| Compound | Symmetry | System | Theory | Average volume per atom [Å³ per atom] |
|---|---|---|---|---|
| orthorhombic magnesium silicon nitride | - | +1.6% biaxial strain in the (001) plane | MS0 | 10.8 |
| Si2CGe | Fmm2 | -1.6% uniaxial strain along [001] | SCAN+rVV10 | 16.1 |
| VTiSiC3 | P3m1 | - | PET-OMAD-S (machine-learned potential) | 11.5 |
| Ni2Cu2Sn | I4mm | - | vdW-DF-cx | 13.1 |